MEAM (force field) run on CoCu3 (Pm-3m) (remark: without LO-TO splitting) finished: highest zone-center phonon frequency = 223 cm-1
PET-OMat-S (machine-learned potential) run on Sn2GeSi (R3m) (remark: without LO-TO splitting) finished: highest zone-center phonon frequency = 322 cm-1
PET-OMat-S (machine-learned potential) run on InN4ScY2 (P4mm) (remark: without LO-TO splitting) finished: highest zone-center phonon frequency = 590 cm-1
SevenNet-0 (machine-learned potential) run on Co3Fe (P2/m) (remark: without LO-TO splitting) finished: highest zone-center phonon frequency = 301 cm-1
SevenNet-l3i5 (machine-learned potential) run on TlBiSSe (C2/m) (remark: without LO-TO splitting) finished: highest zone-center phonon frequency = 203 cm-1
DFT-PBEsol run on Mo2Si6W (C222) (remark: without LO-TO splitting) finished: highest zone-center phonon frequency = 422 cm-1
MACE-MPA-0 (machine-learned potential) run on AgIrLa2Sb2 (R3m) (remark: without LO-TO splitting) finished: highest zone-center phonon frequency = 138 cm-1
DFT-PBE run on InGaNAs (P3m1) (remark: without LO-TO splitting) finished: highest zone-center phonon frequency = 466 cm-1
DFT-PBEsol run on FeLiN (P6_3mc) (remark: without LO-TO splitting) finished: highest zone-center phonon frequency = 750 cm-1
MACE-MPA-0 (machine-learned potential) run on CuNi2Sn (Ama2) (remark: without LO-TO splitting) finished: highest zone-center phonon frequency = 226 cm-1
MACE-MPA-0+D3(BJ) (machine-learned potential) run on Bi2InSbTe6 (Pm) (remark: without LO-TO splitting) finished: highest zone-center phonon frequency = 162 cm-1
EAM (force field) run on CoFeNi2 (Pmmm) (remark: without LO-TO splitting) finished: highest zone-center phonon frequency = 311 cm-1
MACE-MPA-0 (machine-learned potential) run on Li2AuAlAs2 (R3m) (remark: without LO-TO splitting) finished: highest zone-center phonon frequency = 378 cm-1
DFT-PBEsol run on Al2NP (P3m1) (remark: without LO-TO splitting) finished: highest zone-center phonon frequency = 636 cm-1
PET-OMat-S (machine-learned potential) run on NiPd5 (P-3m1) (remark: without LO-TO splitting) finished: highest zone-center phonon frequency = 244 cm-1
PET-OMAD-S (machine-learned potential) run on GeSb2SnTe5 (Cm) (remark: without LO-TO splitting) finished: highest zone-center phonon frequency = 146 cm-1
PET-MAD-S 1.6+D3(BJ) (machine-learned potential) run on Br6GeZn (R3) (remark: without LO-TO splitting) finished: highest zone-center phonon frequency = 246 cm-1
SevenNet-l3i5 (machine-learned potential) run on NbSi6Ta2 (C222) (remark: without LO-TO splitting) finished: highest zone-center phonon frequency = 383 cm-1
PET-OMat-S (machine-learned potential) run on GeNi2Si (P2_1/m) (remark: without LO-TO splitting) finished: highest zone-center phonon frequency = 375 cm-1
DFT-PBE run on MoSiZr (Fmmm) (remark: without LO-TO splitting) finished: highest zone-center phonon frequency = 424 cm-1
MACE-MPA-0+D3(BJ) (machine-learned potential) run on Mo3SSe3Te2 (Cm) (remark: without LO-TO splitting) finished: highest zone-center phonon frequency = 370 cm-1
rev-vdW-DF2 run on BP (P6_3/mmc), free-standing 2D crystal, 3L (remark: without LO-TO splitting) finished: highest zone-center phonon frequency = 959 cm-1
DFT-PBEsol run on Cu4OSe (P-43m) (remark: without LO-TO splitting) finished: highest zone-center phonon frequency = 602 cm-1
MACE-MPA-0 (machine-learned potential) run on Cu4Pt (R-3m) (remark: without LO-TO splitting) finished: highest zone-center phonon frequency = 236 cm-1
SevenNet-0 (machine-learned potential) run on FHfN (Pmn2_1) (remark: without LO-TO splitting) finished: highest zone-center phonon frequency = 812 cm-1
PBE+D3(BJ) run on InSbSeTe2 (R3m) (remark: without LO-TO splitting) finished: highest zone-center phonon frequency = 176 cm-1
PET-OMAD-S (machine-learned potential) run on Al2InSbSr (P3m1) (remark: without LO-TO splitting) finished: highest zone-center phonon frequency = 276 cm-1
PET-MAD-S 1.6 (machine-learned potential) run on InGaS3 (R32) (remark: without LO-TO splitting) finished: highest zone-center phonon frequency = 361 cm-1
DFT-PBEsol run on GaIn2Sb3 (P3m1) (remark: without LO-TO splitting) finished: highest zone-center phonon frequency = 207 cm-1
PET-OMat-S (machine-learned potential) run on C2N2Nb3Zr (P3m1) (remark: without LO-TO splitting) finished: highest zone-center phonon frequency = 690 cm-1
DFT-PBEsol run on LaSi2NbO8 (I-4m2) (remark: without LO-TO splitting) finished: highest zone-center phonon frequency = 1035 cm-1
PET-MAD-S 1.6 (machine-learned potential) run on InGaAlP3 (Cm) (remark: without LO-TO splitting) finished: highest zone-center phonon frequency = 420 cm-1